Calculated properties

| compound | space group | method | elastic modulus C13 [GPa] | elastic modulus C33 [GPa] | elastic modulus C44 [GPa] | largest local magnetic moment (spin contribution) [μB] | Poisson's ratio (Hill) | isotropic aggregate V_P [km/s] | experiment |
|---|---|---|---|---|---|---|---|---|---|
| L10 NiFe | P4/mmm | r²SCAN | 152.7 | 300.6 | 116.1 | 2.956 | 0.318 | 5.933 | Fe0.5Ni0.5 (alloy, Fm-3m): ordered moment = 2.6 μB (for Fe, neutron diffraction and magnetometry) |